Computed values

| Compound | Space group | System | Method | Result |
|---|---|---|---|---|
| Ga₆P₅As | P4̄m2, tetragonal | -1% uniaxial strain along [100] | PET-MAD-S 1.6 (machine-learned potential) | energy difference ΔE with respect to the unstrained lattice 0.862 meV per atom; axial stress under uniaxial loading (tensile positive) -1.308 GPa |
| Ta₄Ti₃C₇ | Cm, monoclinic | -2% biaxial strain in the (001) plane | SevenNet-0 (machine-learned potential) | energy difference ΔE with respect to the unstrained lattice 12.41 meV per atom; half-trace of the in-plane stress tensor (compression negative) -9.479 GPa |